DFT results

compound; space group; system; functional; result
trigonal PbGeC2; P3m1, trigonal; -; PBEsol; "C44 72.56 GPa; Hill-averaged Poisson ratio 0.224; longitudinal wave velocity of the polycrystalline aggregate 5.413 km/s; transverse elastic wave velocity in the polycrystal 3.228 km/s; elastic Debye temperature θD 432.0 K"
monoclinic Zn3CdO4; Cm, monoclinic; uniaxially strained by +2% along [100], zero transverse strain; GLLB-SC; reciprocal of the direction-averaged inverse hole effective mass 0.604 mₑ
cubic Nb2RbO6; Fd-3m, cubic; -; LDA; "volumetric mass density 4.355 g/cm3; average nearest-neighbor distance 2.095 Å; cell length a 10.39 Å; ⟨dNN⟩ (Nb site, 6-fold coordination) 1.954 Å"
tetragonal NaInO; P4/mmm, tetragonal; +0.75% isotropic strain within the (110) plane; PBEsol; "density of states N(E) averaged over approximately EF ± 0.2 eV 0.219 states/eV per atom; elastic strain energy 0.807 meV per atom; average in-plane stress (σxx + σyy)/2 (tensile > 0) 1.196 GPa"